DFT results

amorphous SiO₂ with 4.1 OH per 100 Å² of surface, reaction Ru(PhEt)(Et-chd) → Ru(PhEt)* + Et-chd (with further changes of bonds; Ru(PhEt)(Et-chd) = (1-ethyl-1,4-cyclohexadiene)(ethylbenzene)ruthenium), 1.45 nm² slab cell, gas phase at 10 Pa
functional: transition-state theory on ωB97M-V//r2SCAN+rVV10
remark: r2SCAN+rVV10 missed its lab check on sticking probabilities; a higher saddle may lie on the way; a lower path may exist; one patch of a glass that a learned potential made; other bonds change too; the adsorbed and transition states count from slightly different forms of the surface; the products lie above the transition state; the slab has a lower form
Arrhenius activation energy at 250 °C, relative to the adsorbed state: 1.63 eV
base-10 logarithm of the unimolecular rate constant from the adsorbed state in s⁻¹ at 250 °C: -2.9